First-principles data

compound, case, method, IAO partial charge of Ca [e], Knizia IAO charge on the oxalate ligand [e], average IAO charge per water ligand [e], partial charge on the hydroxide ligand from intrinsic atomic orbital analysis [e], net atomic charge of the most positive H from IAO population analysis [e]
[Ca(C2O4)(OH)(H2O)6]⁻ in aqueous solution, "distorted dodecahedral, singlet, ligand bound by 1 carboxyl O; ligand, in any protonation state: oxalate", ωB97M-V/SMD//B3LYP-D4 with no outer waters, 1.76, -1.77, -0.04, -0.72, 0.423